First-principles data

indium tin bismuth antimonide In$_4$Sn$_4$BiSb$_3$ in P$\bar{4}$3m; r2SCAN; volume 32.6 Å³/atom
ordered Al$_{0.5}$In$_{0.5}$GaO$_3$ in P3$_1$; HSE06; onset of strong absorption (10 per μm) 5.217 eV; reflectance at 589 nm 6.697 %; refractive index at 589 nm 1.698; extinction coefficient at 589 nm 0.000; refractive index at 193 nm 1.908; extinction coefficient at 193 nm 0.385